{"formula": "oxidation of the In–As bond in the InAs cluster model In(OH)₂(H₂O)-AsH₂ by H₂O₂ in aqueous solution", "case": "microsolvated by 3 additional H2O, c(etchant) = 1 mol/L, oxidation in multiple steps", "xc": "ωB97M-V/C-PCM//B3LYP-D4", "remark": "this method missed its lab check; includes the metal's uptake of water; the metal may hold too few waters", "Gibbs energy of the intermediate relative to the separated reactants (with the bond whole and no new group other than water on the metal after the oxidant has split, 25 °C) [kJ/mol]": -256.8, "Gibbs energy of the second transition state relative to the separated reactants (In-As breaks, 25 °C) [kJ/mol]": -264.7}
{"formula": "alpha-quartz silica", "case": "Ga_Si-Liᵢ complex, charge +1, spin 1/2, about C1 symmetry, nucleus: Si with 4 O at 1.60 to 1.64 Å, 3.8 Å from the atom with the most spin", "xc": "r2SCAN on HSE06 geometries", "remark": "HSE06, which gave the structure, may spread the hole too far", "net spin on the atom (in its Voronoi cell) [electrons]": -0.002}
{"formula": "hafnium", "sg": "P6₃/mmc", "case": "Ir hopping between interstitial positions", "xc": "PBEsol on r2SCAN geometries", "remark": "not checked against measurements; a lower path may be missing", "solution energy at the highest saddle (against bulk Ir) [eV]": 1.38}
{"formula": "(101̄0)-oriented AlN with one Al–NH₂ bond per surface Al and one N–H bond per surface N", "case": "etch step *Al + *NH + HF(g) + H2O(g) → *Al-F + *NH-H + H2O(g) (HF splitting its H-F bond over Al and NH, with H2O as the proton's relay), computational cell spanning 0.93 nm² in the surface plane", "xc": "r2SCAN+rVV10", "remark": "not checked against measurements; other bonds change too", "reaction energy (from the separated reactants to the separated products) [eV]": -0.88}
{"formula": "sodium-doped CdTe (F-43m) with a dopant concentration of 4.5×10²⁰ atoms/cm³ (3.12% of the cadmium replaced)", "case": "neutral dopants in a periodic supercell, lattice constants fixed at the undoped r2SCAN+rVV10 values, without SOC", "xc": "LAK on r2SCAN geometries", "remark": "not checked against measurements", "shift of the valence band edge on doping (aligned at the host's cores) [eV]": 0.044, "spectral weight kept by the valence band edge [%]": 98, "share of the valence band edge on Na [%]": 0.1, "shift of the conduction band edge on doping (aligned at the host's cores) [eV]": 0.089, "spectral weight kept by the conduction band edge [%]": 96, "share of the conduction band edge on Na [%]": 0.2}
{"formula": "cubic zinc sulfide", "case": "Au_Zn center, M_tot = 2 μ_B at q = +1, M_tot = 1 μ_B at q = 0", "xc": "hybrid DFT (HSE06)", "remark": "such values missed their lab check", "relaxation energy (charge +1, from the geometry of charge 0) [eV]": 0.21, "Huang Rhys factor (charge +1, from the geometry of charge 0)": 9.3, "effective phonon energy (charge +1, along the +1/0 configuration coordinate) [meV]": 17, "relaxation energy (charge 0, from the geometry of charge +1) [eV]": 0.24, "Huang Rhys factor (charge 0, from the geometry of charge +1)": 10, "effective phonon energy (charge 0, along the +1/0 configuration coordinate) [meV]": 19}
{"formula": "bare anatase TiO2(101)", "case": "O atom (bonded to O and 2 Ti of the surface) of adsorbed atomic O, coverage 0.86 per nm²", "xc": "HSE06 ΔSCF on r2SCAN+rVV10 geometries", "remark": "not checked against measurements", "core-level O 1s binding-energy shift (relative to O bonded to 2 H in gaseous H2O) [eV]": -1.75}
{"formula": "gallium zinc oxide (amorphous, 1 Ga per 2 Zn)", "case": "O atom (bonded to 2 Ga and 1 Zn; 3.29 Å from the defect) at interstitial H (charge +1; as a hydroxyl; nearest metals Ga at 2.5 Å, Zn at 2.5 Å, Zn at 2.8 Å, Ga at 3.0 Å and Zn at 3.3 Å)", "xc": "LAK on r2SCAN geometries", "remark": "such values missed their lab check; a learned potential made the glass; includes a lasting rearrangement of the glass", "quadrupole coupling C_Q of ¹⁷O [MHz]": 4.61}